In₃Rh₂Sc₃ (P6̄2m)
functional: DFT (PBEsol)
phonon-limited resistivity at 300 K: 26.1 μΩ cm

ZrZn6 (Fm-3m)
functional: DFT (r2SCAN)
phonon-limited resistivity at 300 K: 89.4 μΩ cm